Calculated properties

1. fourth transition state in the aqueous cleavage of the Ta-O bond of TaO(OH)2-OTaO(OH)2 (a cluster model of Ta2O5) by oxalic acid, 3 further explicit waters, etchant at 1 mol/L, a path on which the metal first binds the new group; at this point: Ta-O breaks: ωB97M-V/SMD//B3LYP-D4 Wiberg index of the scissile Ta–O bond to the leaving group 0.04, IAO partial charge of the central Ta 1.96 e, IAO charge on the leaving O -0.78 e
2. first intermediate in the aqueous cleavage of the Ta-O bond of TaO(OH)2-OTaO(OH)2 (a cluster model of Ta2O5) by NH2OH (by its O), 3 further explicit waters, etchant at 1 mol/L, a path on which the metal first binds the new group; at this point: with the bond whole and a new group other than water on the metal: ωB97M-V/SMD//B3LYP-D4 Wiberg index of the scissile Ta–O bond to the leaving group 0.74